Calculated properties

| crystal | symmetry | method | result |
|---|---|---|---|
| monoclinic aluminum niobate | - | DD-r²SCANH with spin-orbit coupling | smallest vertical gap relative to the band gap E_g, both from DD-r2SCANH 0.24 eV |
| tetragonal AgIn3P2Te2 | P-4m2 | r²SCAN+rVV10 | a-axis lattice thermal conductivity at room temperature (r2SCAN, phonon BTE) 2.46 W/(m·K); b-axis κ_l at room temperature obtained by solving the BTE with the r²SCAN functional 2.46 W/(m·K); κ_L,c(300 K) from DFT (r2SCAN) + phonon BTE 0.99 W/(m·K); phonon MFP at 50% of cumulative κ_L at room temperature from the Boltzmann transport equation with r2SCAN 14.7 nm; mean κ_lat at room temperature with no phonon–isotope scattering (r2SCAN phonon BTE) 1.98 W/(m·K); τ_4ph⁻¹/τ_tot⁻¹ for heat-carrying modes (r2SCAN-BTE, T = 300 K) 31.4 % |
| monoclinic Sc2ZrN3 | C2/m | r2SCAN meta-GGA | minimum plasma energy over polarizations 5.59 eV; second-largest principal plasma energy ħω_p as a fraction of the largest 1; solar absorptance α_s (flat surface) 40 %; T_vis (daylight, 10 nm thick film) 94 %; negative of the ratio of the real to the imaginary part of the permittivity at 633 nm 1.05; reflectivity at 633 nm 46 % |
| MgCuSb | Pnma | r2SCAN meta-GGA | density 5.93 g/cm^3; decomposition energy ΔE_d (compound minus competing phases) 87 meV/atom; cohesive energy of the solid 2.96 eV/atom; Fermi-level density of states 0.06 per eV per atom |